First-principles data

With scalar-relativistic MP2, we obtain for a neutral Y atom interacting with a neutral W atom in vacuum (lowest electronic state found, head-on collision, vs. center-of-mass energy) (remark: not checked against measurements) an internuclear separation at closest approach for E = 300 eV of 0.937 Å and an internuclear separation at closest approach for E = 1000 eV of 0.698 Å.

Calculations on a neutral V atom interacting with a neutral Nb atom in vacuum (lowest electronic state found, head-on collision, vs. center-of-mass energy) with scalar-relativistic MP2 (remark: not checked against measurements; far from CCSD(T), as second order isn't enough) yield an internuclear separation at closest approach for E = 1 eV of 1.406 Å, an internuclear separation at closest approach for E = 3 eV of 1.381 Å, an internuclear separation at closest approach for E = 10 eV of 1.313 Å and an internuclear separation at closest approach for E = 30 eV of 1.189 Å.

Calculations on a neutral Tc atom interacting with a neutral Tl atom in vacuum (lowest electronic state found, head-on collision, vs. center-of-mass energy) with scalar-relativistic Hartree-Fock (remark: not checked against measurements; lacks spin-orbit coupling, which matters here) yield an internuclear separation at closest approach for E = 3 eV of 2.177 Å, an internuclear separation at closest approach for E = 10 eV of 1.870 Å, an internuclear separation at closest approach for E = 30 eV of 1.589 Å and an internuclear separation at closest approach for E = 100 eV of 1.261 Å.

With scalar-relativistic CCSD(T), we obtain for an isolated pair of neutral Se and Pt atoms (lowest electronic state found, head-on collision, by centre-of-mass energy) (remark: not checked against measurements; lacks spin-orbit coupling, which matters here) an internuclear separation at closest approach for E = 1 eV of 1.744 Å, an internuclear separation at closest approach for E = 3 eV of 1.690 Å, an internuclear separation at closest approach for E = 10 eV of 1.567 Å, an internuclear separation at closest approach for E = 30 eV of 1.391 Å and an internuclear separation at closest approach for E = 100 eV of 1.156 Å.

With scalar-relativistic Hartree-Fock, we obtain for a neutral Cl atom interacting with a neutral Ge atom in vacuum (lowest electronic state found, head-on collision, vs. center-of-mass energy) (remark: not checked against measurements) an internuclear separation at closest approach for E = 1000 eV of 0.512 Å and an internuclear separation at closest approach for E = 3000 eV of 0.3385 Å.

With scalar-relativistic MP2, we obtain for a neutral Cl atom interacting with a neutral Tl atom in vacuum (lowest electronic state found, head-on collision, vs. center-of-mass energy) (remark: not checked against measurements; lacks spin-orbit coupling, which matters here) an internuclear separation at closest approach for E = 1 eV of 1.823 Å, an internuclear separation at closest approach for E = 3 eV of 1.755 Å, an internuclear separation at closest approach for E = 10 eV of 1.603 Å, an internuclear separation at closest approach for E = 30 eV of 1.388 Å and an internuclear separation at closest approach for E = 100 eV of 1.105 Å.

Calculations on an isolated pair of neutral N and Ca atoms (lowest electronic state found, head-on collision, by centre-of-mass energy) with scalar-relativistic r²SCAN (remark: not checked against measurements) yield an internuclear separation at closest approach for E = 3000 eV of 0.2058 Å.

Calculations on a neutral Ba atom interacting with a neutral Os atom in vacuum (lowest electronic state found, head-on collision, vs. center-of-mass energy) with scalar-relativistic MP2 (remark: not checked against measurements) yield an internuclear separation at closest approach for E = 1000 eV of 0.767 Å and an internuclear separation at closest approach for E = 3000 eV of 0.566 Å.